crystal & case & theory & spin magnetic moment within the atom-centered spheres of the MoCl$_{2}$ at 16.03 fs into the trajectory [Bohr magnetons] & spin magnetic moment within the atom-centered spheres of the MoCl$_{2}$ at 32.97 fs into the trajectory [Bohr magnetons] & spin magnetic moment within the atom-centered spheres of the MoCl$_{2}$ at 54.46 fs into the trajectory [Bohr magnetons] & spin magnetic moment within the atom-centered spheres of the MoCl$_{2}$ at 79.67 fs into the trajectory [Bohr magnetons] & spin magnetic moment within the atom-centered spheres of the MoCl$_{2}$ at 105.93 fs into the trajectory [Bohr magnetons] & spin magnetic moment within the atom-centered spheres of the MoCl$_{2}$ at 146.12 fs into the trajectory [Bohr magnetons] \\
\hline
pristine Mo(110) after an uptake of 7.2 Cl atoms nm⁻² & recoil ejection of MoCl2 from the surface, outward normal recoil on the MoCl$_{2}$ moiety as a whole, bridging ligands shared with neighbours included, surface coordination 10 Mo-Mo/4 Cl-Mo, Mo 1.90 Å down from the highest atom, 0.84 nm² surface cell, 0 K, 9.827 eV, one trajectory & r2SCAN molecular dynamics & 0.00 & 0.00 & 2.63 & 2.64 & 3.06 & 3.20 \\